First-principles data

Formula & Symmetry & System & experiment & Functional & Result \\
\hline
Re8Ge & I4/mmm, #139 & - & - & r2SCAN+rVV10 & average volume per atom 15 Å³/atom \\
chalcopyrite CuGaSe2 & - & biaxial ε∥ = +1.6%, (110) plane & unstrained CuGaSe2 (I-42d): band gap 1.6 eV & HSE & theoretical direct band gap 1.342 eV; median energy of optical excitations 5.759 eV; E_strain 4.466 meV per atom; avg. in-plane stress (+ = tension) 1.889 GPa \\
PH4Br & P4/nmm, #129 & - & - & rev-vdW-DF2 & direction-averaged hole mass mh (harmonic mean) 1.982 m_0 \\
MgAsP & C222, #21 & - & - & r²SCAN & median energy of optical excitations 4.383 eV \\